DFT results

| Compound | Symmetry | Method | Result |
|---|---|---|---|
| NbMnFeGa | F-43m | r2SCAN | mean atoms-in-molecules (AIM) basin volume for Nb 15.4 Å³; mean atoms-in-molecules (AIM) basin volume for Mn 13.0 Å³; mean atoms-in-molecules (AIM) basin volume for Fe 13.6 Å³; mean atoms-in-molecules (AIM) basin volume for Ga 15.5 Å³ |
| Ba2Ag3Sn6 | P-62m | r2SCAN | Im ε<sub>inter</sub> at ħω = 0.5 eV 81; Im ε<sub>inter</sub> at ħω = 0.75 eV 47; Im ε<sub>inter</sub> at ħω = 1 eV 29; Im ε<sub>inter</sub> at ħω = 1.25 eV 32; Im ε<sub>inter</sub> at ħω = 1.5 eV 29; Im ε<sub>inter</sub> at ħω = 2 eV 24 |